At the rVV10 level, P_O in rutile iridium oxide (1/16 substitution) (remark: doubtful: it includes the strain energy of another functional's geometry) shows a substitutional energy of 2.35 eV.
At the MACE-MPA-0+D3(BJ) (machine-learned potential) level, monoclinic hafnia (No. 14) shows an E_form of -3.80 eV atom⁻¹. Experimentally, it has a formation enthalpy of -3.9547 eV/atom (monoclinic, 298 K).
According to HSE06@PBE, a (112̄0)-oriented ordered CdSe₀.₅Te₀.₅ surface (No. 160) (8.9-Å-thick slab) has a CBM depth below vacuum of 3.88 eV.
At the DFT-PBEsol level, a (010)-oriented Ga₂S₂Se surface (No. 9) (13.1-Å-thick slab) shows a CBM depth below vacuum of 4.61 eV.
According to WC, theta-Al₂Cu has a theoretical electronic band gap of 0.00 eV. Experimentally, it has a band gap of 0 eV (Al2Cu type, a metal, no gap).
At the r²SCAN+rVV10 level, an ultrathin sheet of CdBrI (No. 156) (1-layer) (remark: doubtful) shows a CBM depth below vacuum of 3.76 eV.
At the RPBE level, In₅Al₃AsPSb₆ (No. 6) (remark: doubtful: it includes the strain energy of another functional's geometry) shows an enthalpy of mixing ΔH_mix from the Pm end members In₅Al₃As₂Sb₆ and In₅Al₃P₂Sb₆ of 1.871 meV atom⁻¹.
According to MS2, neutral v_Te (3-fold site) in a sheet of Sb₂SSeTe (20-atom supercell, elemental reference states) (remark: doubtful: it includes the strain energy of another functional's geometry) has an energy of formation of 1.20 eV.
At the PET-MAD-S 1.6 (machine-learned potential) level, the (010) surface of ZrAs₂ (zirconium diarsenide) (No. 62) (3.6-Å-thick slab) shows a γ_surf of 0.90 J/m².
According to DFT (LDA), the (111) surface of Pd (palladium) (4.5-Å-thick slab) (remark: doubtful: it includes the strain energy of another functional's geometry) has a γ_surf of 1.94 J/m². Experiment gives Pd (fcc, Fm-3m) a mean surface energy of 2.1 J/m².
According to DFT-PBEsol, neutral v_As in cristobalite-type boron arsenate (periodic cell with 30 atoms) has a total magnetization of the cell of 1 Bohr magnetons and a max. atomic spin moment ms of 0.157 Bohr magnetons.
At the DFT-r2SCAN level, neutral Ti_Zr in ordered Zr₀.₂₅Ti₀.₇₅N (No. 221) (periodic cell with 32 atoms) shows a density of states within about 0.4 eV of the Fermi energy of 0.422 states/eV per atom.
At the DFT-HSE06 level, a (010)-oriented TaVO₅ surface (No. 11) (7.4-Å-thick slab) shows a valence band maximum below the vacuum level of 7.68 eV.
At the DFT-r2SCAN level, Cd₂ZnSeTe₂ (No. 44) shows a mh* (harmonic average over directions) of 0.216 mₑ.
At the RPBE level, Fe_Ru (next to 4 Ni, 4 Ru and 4 Zr) in ScZrRu₃Ni₃ (No. 115) (doped with 16.7% iron) shows a density of states within about 0.4 eV of the Fermi energy of 1.055 states/eV per atom, a spin polarization near EF of -0.05 %, a total magnetization of the cell of 1.797 Bohr magnetons and a max. atomic spin moment ms of 2.079 Bohr magnetons.
According to DFT-PBE, the (100) surface of LaY3P4 (I4/mmm) (11.6 Å film) has a valence band maximum below the vacuum level of 3.93 eV.
At the DFT-PBEsol level, a neutral N vacancy in ε-Ti2N (P42/mnm) (24-atom cell) shows an average outward displacement of the defect's nearest neighbors of 0.028 angstrom and a maximum host-atom displacement Δr_max of 0.060 angstrom.
According to SevenNet-l3i5 (machine-learned potential), Pb₄SnSe₅ (No. 139) has a bulk modulus of 46 GPa.
At the DFT-PBEsol level, the (110) surface of L10 PtFe (P4/mmm) (9.5 Å film) shows an E_vac − EF of 5.00 eV.
According to DFT (LDA), a (100)-oriented ordered HgSe₀.₈Te₀.₂ surface (No. 119) (6.6-Å-thick slab) has a CBM depth below vacuum of 4.70 eV.
At the DFT-PBE level, neutral Hᵢ in Ba₂ScTaO₆ (No. 25) (periodic cell with 30 atoms) shows a maximum host-atom displacement Δr_max of 0.284 angstrom.
At the DFT-PBE level, a (010)-oriented TiTaSiGe surface (No. 8) (7.1-Å-thick slab) shows an E_vac − EF of 4.25 eV.
According to DFT (LDA), a sheet of ZrSnS4 (P2/m) (1 layer) has a valence band maximum below the vacuum level of 6.64 eV.
According to DFT-PBE, InGaAl₂N₄ (No. 8) has a cell parameter a of 11.95 angstrom, a length of lattice vector b of 3.253 angstrom, a c lattice constant of 5.660 angstrom, a crystallographic density Dx of 5.020 g/cc, an average nearest-neighbour interatomic distance of 1.944 angstrom and an angle β between the conventional lattice vectors a and c of 117.7 deg.